Simulation summary

Formula  Space group  System  Method  Result
TiPd$_{2}$  I4/mmm, No. 139  +2% axial strain in the [100] direction  LAK  density of states within about 0.2 eV of the Fermi level 0.545 states/eV per atom; mean Fermi velocity 3.489 10⁵ m/s; uniaxial stress, positive in tension -1.091 GPa
Ca2MgAsSb  Cmc21  -  DFT-LDA  formation energy -1.0 eV/atom